DFT results

1. C18H12Lu2O14 in P-1, no. 2: r²SCAN+rVV10 shifted to the HSE06 gap long-wavelength index of refraction 1.75, ε_∞ 3.05, RI at 589 nm 1.79, long-wavelength refractive-index anisotropy 0.201, refractive-index anisotropy at 589 nm 0.235, Abbe number 25